Calculations on CoNi$_5$ (11$\bar{2}$0) [P$\bar{6}$m2] (3.7 Å thick film) with PBEsol+DMFT yield a largest lasting magnetic moment of any d shell in the paramagnetic regime of 1.687 Bohr magnetons and a maximum short-time (τ = 0) d-shell moment of 1.910 Bohr magnetons.

Calculations on Mn$_2$CoZn [P4mm] with MACE-MPA-0 (machine-learned potential) yield a modulus of rigidity (Hill average) of 60.31 GPa, a modulus of elasticity (Hill average) of 151.8 GPa, an elastic stiffness coefficient c$_{11}$ of 133.1 GPa, an elastic stiffness coefficient c$_{12}$ of 89.10 GPa, an elastic stiffness coefficient c$_{13}$ of 90.15 GPa and an elastic stiffness coefficient c$_{33}$ of 136.2 GPa.

With HSE, we obtain for a neutral missing gallium atom (site 3 of 4) in ordered GaP$_{0.5}$As$_{0.5}$ [Pmc2$_1$] (32-site supercell) (remark: doubtful: a missing or small moment may come from starting with too little spin, or none) a computed energy gap between occupied and unoccupied states of 0.000 eV.

With r²SCAN, we obtain for Li substituting for Zn (site 1 of 3) in CdZnTe2 [P1] (1 in 6) a ΔE$_{sub}$ of -0.06 eV.

With r²SCAN, we obtain for HfZrCS [P$\bar{3}$m1] a near-Fermi-level density of states (DOS, window half-width ≈ 0.4 eV) of 0.211 states/eV per atom.

Calculations on Cd$_2$SnGeAs$_4$ [I$\bar{4}$] with HSE yield a computed largest gap near E$_F$ of 0.344 eV and a computed energy gap between occupied and unoccupied states of 0.344 eV.

Calculations on a neutral strontium-on-barium antisite defect (next to 1 Ba, 12 Mg and 3 Sr) in ordered Ba$_{0.75}$Sr$_{0.25}$Mg$_2$ [P3m1] (36-atom simulation cell, with respect to the elemental phases) with r²SCAN yield an energy of formation of -0.03 eV.

Calculations on Sc$_2$Pd$_2$Ag [P4/mbm] with HSE yield a computed energy gap of 0.00 eV.